1. free-standing 2H-MoS2 monolayer with Ru at the S site: rev-vdW-DF2 most stable charge with Fermi level in mid gap 0.00 e
2. free-standing 2H-WSe2 monolayer with an adsorbed Ru atom: dielectric-dependent range-separated hybrid r²SCAN most stable charge with Fermi level in mid gap 0.00 e, highest stable charge 1 e, lowest stable charge -1 e
3. free-standing 2H-WS2 monolayer with S at the W site: dielectric-dependent range-separated hybrid r²SCAN most stable charge with Fermi level in mid gap 0.00 e, highest stable charge 1 e, lowest stable charge -1 e
4. substitutional Ta on the B site (Ta_B) in freestanding monolayer h-BN: rev-vdW-DF2 most stable charge with Fermi level in mid gap 0.00 e
5. free-standing 2H-MoTe2 monolayer with Ni at the Mo site: r²SCAN+rVV10 most stable charge with Fermi level in mid gap 0.00 e
6. free-standing 2H-MoSe2 monolayer with Nb at the Mo site: rev-vdW-DF2 most stable charge with Fermi level in mid gap -1 e